Q: What does PET-MAD, in a cluster expansion on structures that the potential relaxed and DFT didn't give for In2GaP3 [I-4m2, #119] (pair: Ga In)?
A: The antisite fraction at 1000 K from an MLIP-based cluster expansion is 66.7 % and the E_ord (MLIP-CE) is -3 meV per atom.

Q: What does PET-MAD, in a cluster expansion on structures that the potential relaxed and DFT didn't give for MgZnO2 [Pna2_1, #33] (pair: Mg Zn)?
A: The antisite fraction at 1000 K from an MLIP-based cluster expansion is 50 % and the E_ord (MLIP-CE) is 0.0 meV per atom.

Q: What does PET-MAD, in a cluster expansion on structures that the potential relaxed and DFT didn't give for HfTiN2 [R-3m, #166] (pair: Hf Ti)?
A: The antisite fraction at 1000 K from an MLIP-based cluster expansion is 50 % and the E_ord (MLIP-CE) is -2 meV per atom.

Q: What does PET-MAD, in a cluster expansion on structures that the potential relaxed and DFT didn't give for zinc-blende GeSi?
A: The antisite fraction at 1000 K from an MLIP-based cluster expansion is 50 % and the E_ord (MLIP-CE) is -8 meV per atom.